When the etch step (*Si)SiHCl2 + HF(g) + H2O(g) → *SiH + H2O(g) + SiHCl2F(g) (HF breaking the last Si-Si back bond, with H2O as the proton's relay) on H/Si(111) at a coverage of one H on every top-layer Si atom (cell area 1.15 nm²) is calculated with r2SCAN+rVV10 (remark: this method missed its lab check on barriers; a lower path may exist), the activation energy from the adsorbed state is 1.92 eV, the saddle-point energy relative to the separated-reactant asymptote is 1.09 eV and the backward barrier from the surface-bound products is 2.70 eV. We ran RPBE//r2SCAN+rVV10 on the etch step (*O)SiF3 + PF5(g) → *OPF4 + SiF4(g) (PF5 breaking the last Si-O back bond; once the site has reacted with 2 HF) on hydroxylated α-cristobalite SiO2(101) (4.9 OH/nm², single silanols) (cell area 1.63 nm²) (remark: r2SCAN+rVV10 missed its lab check on barriers) and found that its activation energy from the adsorbed state is 3.34 eV, its saddle-point energy relative to the separated-reactant asymptote is 3.56 eV, its backward barrier from the surface-bound products is 3.44 eV and its overall reaction barrier, taken as the greatest climb from any state to a later one on the energy profile including desorption is 3.56 eV. We ran r2SCAN+rVV10 on the reaction H* + H* → H2(g) (recombinative desorption) at an adatom and the nearest rest atom (Ge-H and Ge-H) on Si(111)-2×2 adatom surface, otherwise clean (1.54 nm² supercell) (remark: this method missed its lab check on barriers; its electronic state is in doubt) and found that its ΔE‡ is 1.79 eV and its backward barrier from the adsorbed products is 0.67 eV. When the etch step (*N)2(*NH)SiF + HF(g) → (*N)2SiF2···*NH2 (HF adding across the Si-N back bond (to *NH); biaxially strained by -2%) on β-phase Si3N4 (0001) surface functionalized with NH2 at 6.0 groups/nm² and NH at 6.0 groups/nm² (cell area 1.44 nm²) is calculated with RPBE//r2SCAN+rVV10 (remark: r2SCAN+rVV10 missed its lab check on barriers; a lower path may exist), the activation energy from the adsorbed state is 1.56 eV, the saddle-point energy relative to the separated-reactant asymptote is 1.33 eV and the reverse barrier is 0.58 eV.